Calculated properties

Q: What does HSE06 on r²SCAN+rVV10 geometries give for tetragonal (P42/nmc) HfO2 co-doped with Y on 3.12% and Gd on 3.12% of the cation sites, with compensating vacancies on 1.56% of the O sites (relaxed lattice parameters and positions (zero stress), one Hf30YGdO63 SQS, no configurational averaging) (remark: not checked against measurements; 4f levels left out)?
A: The computed band gap Eg (counting any defect levels) is 6.11 eV.

Task: estimate the ωB97M-V/SMD//B3LYP-D4 with 12 explicit outer waters result for the ligand-exchange equilibrium [NbOF2(OH)2(H2O)]⁻ + HF ⇌ [NbOF3(OH)(H2O)]⁻ + H2O in water (remark: not checked against measurements, and ωB97M-V/SMD's mean absolute error on binding constants is 1.8 log units).
Answer: log Keq at 25 °C 4.3 and standard reaction Gibbs energy at 25 °C -24.7 kJ/mol

Task: estimate the RPBE//rev-vdW-DF2 result for the reaction Al(acac)(CH3)* → Al(CH3)* + acac* on Co(0001) (acac: acetylacetonate) (remark: this method puts whole depositions too far uphill).
Answer: reaction energy with each species adsorbed separately 0.65 eV

Task: estimate the hybrid DFT (HSE06) result for a vacancy of Si in diamond cubic Si in Fd-3m (in its lowest form at each charge) (remark: a charge isn't stable at this strain).
Answer: shift of the defect formation energy on -1.5% hydrostatic volume change, q = +1, Fermi level pinned at the valence band maximum -108 meV and formation energy at -1% strain under [110] uniaxial stress relative to the unstrained crystal, charge state +1, energetically most favourable orientation, Fermi level at the valence band maximum -73 meV

Task: estimate the hybrid DFT (HSE06) result for wurtzite ZnO co-doped with Li (16.7% of cation sites) and Sc (16.7% of cation sites) (relaxed lattice parameters and positions (zero stress), one Zn32Li8Sc8O48 SQS, no configurational averaging) (remark: not checked against measurements).
Answer: a lattice parameter 3.315 angstrom and cell parameter c 5.011 angstrom

Q: What does r²SCAN+rVV10 give for one Hf atom on free-standing monolayer 1H-MoS2 with two neighbouring empty S columns (where it lands) (remark: this method missed its lab check)?
A: The d⊥ from the sheet mid-plane is 1.84 angstrom.

Q: What does r²SCAN+rVV10 give for an isolated Mo adatom on Mo(110) biaxially stretched by 1.5% (remark: not checked against measurements)?
A: The Ea for hopping along the fast-diffusion direction is 0.592 eV.

Task: estimate the r²SCAN-D4//PBE0-D3(BJ) result for the gas-phase reaction AlH2(NMe2) → AlH + HNMe2 (remark: not checked against measurements; the program warned about an electronic state).
Answer: one-step enthalpic barrier at 298 K 259.1 kJ/mol